{"formula": "H_i defect in amorphous In-Ga-Zn oxide, cation ratio In:Ga:Zn = 3:2:1", "case": "174-atom supercell, sample 3, E_F at the CBM, referenced to ½H2", "xc": "r2SCAN meta-GGA", "remark": "a learned potential made the glass; the activation energy is too high, to judge by measurements", "sum of the lowest formation energy and the long-range migration barrier, charge +1 [eV]": 0.05}
{"formula": "MgBr⁺ formation from gas-phase MgClBr (e⁻ + MgClBr → MgBr⁺ + Cl + 2e⁻)", "xc": "PBE0-D3(BJ)//ωB97X-D3(BJ)", "remark": "not checked against measurements", "thermochemical reaction threshold ΔE(0 K) [eV]": 12.29}